First-principles data

According to PBEsol, intermetallic LaCoGa2Bi [P4/mmm] has a second-order elastic constant C33 of 126.7 GPa, a second-order elastic constant C44 of 22.08 GPa, a highest Γ-point phonon frequency of the simulation cell of 306.0 cm^-1, a Voigt-Reuss-Hill Poisson ratio ν_VRH of 0.318, a polycrystalline P-wave velocity of 3.769 km/s and a transverse elastic wave velocity in the polycrystal of 1.949 km/s.
At the BEEF-vdW level, Rb2SrCaP2 [P-4m2] shows a second-order elastic constant C33 of 35.34 GPa, a second-order elastic constant C44 of 5.21 GPa, a highest Γ-point phonon frequency of the simulation cell of 220.4 cm^-1, a Voigt-Reuss-Hill Poisson ratio ν_VRH of 0.297, a polycrystalline P-wave velocity of 3.515 km/s and a transverse elastic wave velocity in the polycrystal of 1.888 km/s.
According to BEEF-vdW, intermetallic Ta6AgAu [P4/mmm] (1/1 SL) has a second-order elastic constant C33 of 200.8 GPa, a second-order elastic constant C44 of 75.88 GPa, a Voigt-Reuss-Hill Poisson ratio ν_VRH of 0.344, a polycrystalline P-wave velocity of 4.014 km/s, a transverse elastic wave velocity in the polycrystal of 1.960 km/s and a Debye temperature derived from elastic moduli of 248.9 K.
According to HSE06, Ba4PbP [P4/mmm] has a second-order elastic constant C33 of 54.76 GPa, a second-order elastic constant C44 of 7.21 GPa, a highest Γ-point phonon frequency of the simulation cell of 171.4 cm^-1, a Voigt-Reuss-Hill Poisson ratio ν_VRH of 0.295, a polycrystalline P-wave velocity of 2.836 km/s and a transverse elastic wave velocity in the polycrystal of 1.529 km/s.
According to r²SCAN+D3(BJ), BiSeI [P6_3mc] has a second-order elastic constant C33 of 24.52 GPa, a second-order elastic constant C44 of 7.51 GPa and a Voigt-Reuss-Hill Poisson ratio ν_VRH of 0.273.
According to PBEsol, the hafnium zirconium boride HfZrB4 [P6/mmm] (1/1 SL) has a second-order elastic constant C33 of 462.9 GPa, a second-order elastic constant C44 of 271.1 GPa, a Voigt-Reuss-Hill Poisson ratio ν_VRH of 0.132, a polycrystalline P-wave velocity of 8.205 km/s, a transverse elastic wave velocity in the polycrystal of 5.342 km/s and a Debye temperature derived from elastic moduli of 812.0 K.
According to HSE06, wurtzite MgS [P6_3mc] has a second-order elastic constant C33 of 85.70 GPa, a second-order elastic constant C44 of 20.10 GPa, a Voigt-Reuss-Hill Poisson ratio ν_VRH of 0.343, a polycrystalline P-wave velocity of 6.500 km/s, a transverse elastic wave velocity in the polycrystal of 3.178 km/s and a Debye temperature derived from elastic moduli of 375.4 K.
At the HSE06 level, Pt2AuZn [P4/mmm] shows a second-order elastic constant C33 of 240.3 GPa, a second-order elastic constant C44 of 77.11 GPa, a highest Γ-point phonon frequency of the simulation cell of 179.5 cm^-1, a Voigt-Reuss-Hill Poisson ratio ν_VRH of 0.366, a polycrystalline P-wave velocity of 3.910 km/s and a transverse elastic wave velocity in the polycrystal of 1.795 km/s.